- bare Si(111), with adatoms and rest atoms (2×2), C atom (in C2H6Al; bonded to 3 H and Al; one of 2 alike) of reacted AlMe3 (split into C2H6Al (on Si) and CH3 (on Si)), coverage 0.65 per nm²: r2SCAN on r2SCAN+rVV10 geometries (remark: the real surface's full reconstruction is left out; other products may be lower) Bader charge of C (ground state) -0.65 e, Bader charge of C (with the core hole, counting its charge) -1.34 e, adsorbate's gain of Bader electrons with the core hole (which overstates the charge transfer) 0.25, range of the initial-state C 1s shifts over the like atoms (highest less lowest) 0.07 eV